Zn₂SSe (P3m1, No. 156) by GGA-PBE → lowest zone-center optical phonon frequency (negative if imaginary) 59.34 cm⁻¹